Simulation summary

mullite-type Bi2Ga4O9, (010) facet
functional: DFT-r2SCAN
E_vac − E_VBM: 5.93 eV